When CrPt2Ni (I-4m2) is calculated with DFT (PBEsol), the N(E) within ~0.4 eV of E_F is 1.199 states/eV per atom and the maximum local spin moment is 2.215 μB.
We ran AM05 on tetragonal Pt6AlIn (#123) (P4/mmm-ordered, unlike-pair fraction 33%) and found that its N(E) within ~0.4 eV of E_F is 0.636 states/eV per atom.